First-principles data

compound; functional; remark; thermochemical threshold energy at 0 K [eV]
gas-phase dissociative electron attachment e⁻ + Mg(tBu)Cl → MgCl⁻ + tBu; CCSD(T)//ωB97X-D3(BJ); not checked against measurements; 0.56
the gas-phase dissociative ionization e⁻ + Nb(NtBu)(NEt2)2 → Nb(NtBu)(NEt2)⁺ (rearranged) + NEt2 + 2 e⁻; ωB97M-V//ωB97X-D3(BJ); not checked against measurements; 9.28
reaction SeHF(g) + e⁻ → SeF(g) + H⁻(g); r2SCAN-D4//ωB97X-D3(BJ); not checked against measurements; 2.35
gas-phase ion-pair formation e⁻ + Zr(NEtMe)4 → Zr(NEtMe)3⁺ (rearranged) + NEtMe⁻ + e⁻; PBE0-D3(BJ)//ωB97X-D3(BJ); not checked against measurements; 7.89